{"formula": "hydroxylated α-Al2O3(0001) surface with 15.3 bridging OH groups per nm²", "case": "Al atom (in C4H10AlO; bonded to O and C, and to 2 O of the surface) of the adsorbed product of the step O-H* + AlMe2(OiPr) → O-AlMe(OiPr)* + CH4, surface concentration Γ = 0.73 nm⁻²", "xc": "r2SCAN ΔSCF on r2SCAN+rVV10 geometries", "remark": "its lab check passed, but had no case like this; the product may have lower forms", "XPS chemical shift of Al 2p3/2 from the substrate component [eV]": -0.11, "initial-state contribution to the Al 2p3/2 core-level shift relative to the substrate peak [eV]": -0.37, "final-state component of the Al 2p3/2 CLS (referenced to the substrate line) [eV]": 0.26}